Calculated properties

Ru$_{2}$CoAl$_{3}$ in P4/mmm; r2SCAN meta-GGA; near-Fermi-level density of states (DOS, window half-width ≈ 0.2 eV) 0.617 states/eV per atom; Voigt–Reuss–Hill shear modulus 122.4 GPa; VRH Young's modulus 307.7 GPa; single-crystal elastic constant C11 341.0 GPa; single-crystal elastic constant C12 139.0 GPa; single-crystal elastic constant C13 145.7 GPa
Mn$_{3}$NP in Cmcm; HSE06 hybrid DFT; net magnetic moment μ 2.60 Bohr magnetons per atom
Lu$_{3}$ScSb$_{4}$ in Pm$\bar{3}$m, -3% uniaxial strain along [111]; DFT (PBEsol) (remark: doubtful); optical constant k at λ = 589 nm 2.171
BaCrO4 in I41/a, at 10 GPa; mTASK; electron effective mass 3.46 m0
Mg$_{2}$Au$_{2}$Ga in Immm; DFT (PBEsol); atomic volume 18.7 A^3/atom
Cr$_{4}$Al$_{11}$ in P$\bar{1}$, +3.6% uniaxial strain along [100]; DFT (PBEsol); net magnetic moment μ 0.30 Bohr magnetons per atom
BaLa$_{2}$Nb$_{2}$O$_{9}$ in I4/mmm, -1% uniaxial strain along [100]; DFT (PBEsol); electron effective mass 0.41 m0
Ti$_{5}$Co$_{2}$ in C2/c, +1% uniaxial strain along [010]; DFT (PBEsol); energy relative to the unstrained structure 0.513 meV/atom; axial stress under uniaxial loading (tensile positive) 0.807 GPa